## SrGePN3 in P21
DFT-r2SCAN results
density: 4.65 g/cm³
energy above competing phases: 135 meV/atom
cohesive energy: 4.65 eV/atom

## NaBeNi4Al6O18 in P21/m
DFT-r2SCAN results
density: 4.39 g/cm³
energy above competing phases: 72 meV/atom
cohesive energy: 5.47 eV/atom

## CuNi2O3 in Ama2
r²SCAN+U results
density: 6.75 g/cm³
energy above competing phases: 46 meV/atom

## Zr2WRe3 in P63/mmc
DFT-r2SCAN results
density: 14.47 g/cm³
energy above competing phases: 9 meV/atom
cohesive energy: 7.34 eV/atom
states at Fermi level: 0.87 per eV per atom

## TiCu3P2 in R-3m
r²SCAN+rVV10 results
density: 6.27 g/cm³
energy above competing phases: 93 meV/atom
cohesive energy: 4.48 eV/atom
states at Fermi level: 0.23 per eV per atom

## FeIn2AlO6 in Ibca
r²SCAN+U results
density: 6.00 g/cm³
energy above competing phases: 85 meV/atom

## Y3Ni6N in Cm
DFT-r2SCAN results
density: 7.00 g/cm³
energy above competing phases: 110 meV/atom
cohesive energy: 5.07 eV/atom
states at Fermi level: 0.65 per eV per atom

## Ga3SbAs2 in C2221
r²SCAN+rVV10 results
density: 5.46 g/cm³
energy above competing phases: 22 meV/atom
cohesive energy: 3.34 eV/atom

## TiNbSe3 in P6322
vdW-DF3-opt2 results
density: 6.33 g/cm³
energy above competing phases: 16 meV/atom
states at Fermi level: 0.37 per eV per atom

## La6NbNi in Pmma
DFT-r2SCAN results
density: 6.30 g/cm³
energy above competing phases: 160 meV/atom
cohesive energy: 4.26 eV/atom
states at Fermi level: 0.94 per eV per atom

## ordered MnGe0.5Si0.5 in P21
DFT-PBEsol results
density: 7.40 g/cm³
energy above competing phases: 21 meV/atom
states at Fermi level: 0.57 per eV per atom

## Ta7C in P63/mmc
DFT-r2SCAN results
density: 15.71 g/cm³
energy above competing phases: 275 meV/atom
cohesive energy: 7.91 eV/atom
states at Fermi level: 0.99 per eV per atom

## ScTiPt2 in P4/mmm
DFT-r2SCAN results
density: 12.07 g/cm³
energy above competing phases: 109 meV/atom
cohesive energy: 6.08 eV/atom
states at Fermi level: 0.68 per eV per atom

## MoS4 in Cmmm
rev-vdW-DF2 results
density: 4.33 g/cm³
energy above competing phases: 640 meV/atom
states at Fermi level: 0.67 per eV per atom

## Zr2TiN4 in Pnma
DFT-r2SCAN results
density: 5.98 g/cm³
energy above competing phases: 121 meV/atom
cohesive energy: 6.68 eV/atom

## Fe3Al2 in I4
DFT-PBEsol results
density: 6.18 g/cm³
states at Fermi level: 0.87 per eV per atom